Simulation summary

crystal	case	functional	remark	TS energy vs. gas-phase reactant [eV]
elementary step CH3CH2OH* → CH2CH2OH* + H* on F-covered Ru(0001) with 11.8 preadsorbed F atoms per nm²	in-plane cell area 1.02 nm²	rev-vdW-DF2	this method missed its lab check on clean surfaces' barriers; the barrier may be too high, as the path starts above the reactants' lowest state; any barrier to entering the layer is left out	0.10